{"formula": "ZnCdO2", "sg": "R3m", "xc": "DFT-r2SCAN", "mean atomic volume [Å^3/atom]": 14}
{"formula": "In2IrLa", "sg": "Cmcm", "xc": "DFT-r2SCAN", "bare conduction-electron plasma energy Ep [eV]": 3.80, "smallest principal Drude plasma energy ħω_p [eV]": 3.57, "position of the lowest plasmon resonance [eV]": 12.37, "solar absorptance αs (opaque) [%]": 47, "visible light transmission (VLT) through a 10 nm film [%]": 23, "spectral width of the hyperbolic regime [eV]": 0.00}
{"formula": "Zn5Ca6Si", "sg": "Cmmm", "xc": "DFT-r2SCAN", "optical absorption per unit volume of a small spherical particle in water between 400 and 700 nm [μm²/μm³]": 31, "optical absorption per unit volume of a small spherical particle in water between 700 and 1350 nm [μm²/μm³]": 6.3}
{"formula": "SnIn4Ag3Ba2", "sg": "P-4m2", "xc": "DFT-r2SCAN", "calculated density [g cm⁻³]": 7.08}